Calculated properties

r2SCAN+rVV10 gives BiBrCl2 (space group Cm) a cell volume per atom of 32.6 Å^3/atom.